Q: What does DFT (r2SCAN) give for the (11-20) surface of Nb3VGa2C2 [P3m1] (4.6 Å film)?
A: The mean nearest-neighbour distance is 2.200 Å, the film thickness t from the outermost nuclear positions is 3.055 Å and the smallest interatomic separation is 1.950 Å.

Task: estimate the hybrid DFT (HSE06) result for TaLi2O3 (010) [No. 12] (4.4 Å thick layer).
Answer: mean nearest-neighbour distance 1.932 Å, film thickness t from the outermost nuclear positions 3.172 Å and smallest interatomic separation 1.873 Å

Q: What does hybrid DFT (HSE06) give for the (11-20) surface of InAl3As3Sb [R3m] (4.2 Å film)?
A: The mean nearest-neighbour distance is 2.452 Å, the film thickness t from the outermost nuclear positions is 2.924 Å and the smallest interatomic separation is 2.387 Å.

Q: What does hybrid DFT (HSE06) give for the (010) surface of Ga2GeO5 [Cmcm] (9.8 Å film)?
A: The mean nearest-neighbour distance is 1.848 Å, the film thickness t from the outermost nuclear positions is 8.806 Å and the smallest interatomic separation is 1.734 Å.

Task: estimate the DFT (PBEsol) result for a (001) surface slab of AgPd6Fe2 (thickness: approx. 8 Å, indexing: ordered cell, substitution: Co for outermost Fe).
Answer: mean nearest-neighbour distance 2.509 Å, geometric thickness (center to center of the outermost atoms) 6.222 Å and minimum distance d_min from a substitution site to any atom in the rest of the slab 2.422 Å

Q: What does DFT (r2SCAN) give for Al4Cu2Ti (11-20) [No. 160] (7.0 Å thick layer)?
A: The mean nearest-neighbour distance is 2.586 Å, the film thickness t from the outermost nuclear positions is 5.697 Å and the smallest interatomic separation is 2.399 Å.

Q: What does DFT (r2SCAN) give for the (001) surface of alpha-Sr2CrO4 [I4/mmm] (6.3 Å film)?
A: The mean nearest-neighbour distance is 2.120 Å, the film thickness t from the outermost nuclear positions is 3.920 Å and the smallest interatomic separation is 1.893 Å.

Q: What does DFT (PBEsol) give for a (100) film of Ag2Sn (about 7 Å thick, with Zr for the outermost Sn)?
A: The mean nearest-neighbour distance is 2.822 Å, the geometric thickness (center to center of the outermost atoms) is 5.040 Å and the minimum distance d_min from a substitution site to any atom in the rest of the slab is 2.830 Å.

Q: What does DFT (r2SCAN) give for CuFe4Hf5 (101) [No. 123] (9.1 Å thick layer)?
A: The mean nearest-neighbour distance is 2.578 Å, the film thickness t from the outermost nuclear positions is 8.130 Å and the smallest interatomic separation is 2.447 Å.

Q: What does DFT (r2SCAN) give for Ag3Au2 (010) [No. 71] (8.2 Å thick layer)?
A: The mean nearest-neighbour distance is 2.866 Å, the film thickness t from the outermost nuclear positions is 6.156 Å and the smallest interatomic separation is 2.852 Å.

Task: estimate the DFT (PBEsol) result for NiPdCo3 (11-20) [No. 160] (5.1 Å thick layer).
Answer: mean nearest-neighbour distance 2.366 Å, film thickness t from the outermost nuclear positions 4.196 Å and smallest interatomic separation 2.309 Å

Q: What does DFT (r2SCAN) give for InY2La (100) [No. 119] (4.8 Å thick layer)?
A: The mean nearest-neighbour distance is 3.225 Å, the film thickness t from the outermost nuclear positions is 3.087 Å and the smallest interatomic separation is 3.101 Å.